First-principles data

Calculations on BGaLi2O4 (#82) with r2SCAN shifted to the HSE06 gap yield a long-wavelength refractive index of 1.69, an ε∞ of 2.85, a n at 589 nm of 1.70, a Δn (long-wavelength limit) of 0.021, a birefringence Δn at 589 nm of 0.022 and an Abbe number of 65.